Sn2SiTeSe2S [Cm] / PBEsol (remark: doubtful: the cell and its end members may not have kept one structure) / ΔH_mix relative to Sn₂SiSe₃S (Cm) and Sn₂SiTe₃S (Cm): -11.66 meV atom⁻¹